Simulation summary

1. Cs₅Cd₂Tl₁₁ intermetallic [Amm2]: r²SCAN net spin moment 0.0 μ_B/atom
2. CsLiCd₃S₄ (cesium lithium cadmium sulfide) [R3m]: HSE06 net spin moment 0.0 μ_B/atom
3. Cu₅SbS₄ [Cmc2₁]: r²SCAN+rVV10 net spin moment 0.0 μ_B/atom
4. Cu₂MgSnS₄ (copper magnesium tin sulfide) [I-42m]: HSE06 volume per atom 21 Å^3/atom
5. GdMo2BeB5 [P63/mmc]: r²SCAN bulk modulus B0 236 GPa
6. Ca₂BN₂ [C2/m]: r²SCAN volume per atom 15 Å^3/atom
7. FePS₄ [P-42m]: r²SCAN+rVV10 formation energy -0.3 eV/atom
8. KZnP (potassium zinc phosphide) [P-6m2]: r²SCAN formation energy -0.6 eV/atom
9. CuNbO₃ (copper niobium oxide) [C2/m]: r²SCAN D_calc 4.93 g/cm3, cohesive energy Ec 5.91 eV/atom
10. Cs₂CrI₄Br [P4/mmm]: r²SCAN+U (remark: the magnetic order is undecided) largest atom-resolved magnetic moment 3.70 Bohr magnetons, μ0M 0.00 T, Fermi-level spin polarization magnitude 0.0 %, energy by which FM order is favored over the best competing order -3 meV per magnetic atom
11. Ti₂N₂BrCl [Pc]: derived from G0W0 with the Bethe-Salpeter equation (from r²SCAN) calculated absolute difference between the optical band gap and 3.1 eV 0.11 eV
12. LiCuNbBr7 [C2/m]: TASK calculated bandgap 0.4 eV
13. C₃NBr [P2₁/m]: r²SCAN+D4 volume per atom 19 Å^3/atom
14. cristobalite-type BAsO₄: r²SCAN+rVV10 D_calc 3.71 g/cm3, E_compound − E_competing phases -52 meV/atom, cohesive energy Ec 5.32 eV/atom [experiment: density 3.64 g/cm³ (tetragonal, 298 K)]
15. Ba₁₂Cr₁₀O₂₅(BO₃)₂ [P-6]: r²SCAN+U net spin moment 0.0 μ_B/atom
16. CoBO₂F [C2]: r²SCAN+rVV10 calculated Eg^dir 2.17 eV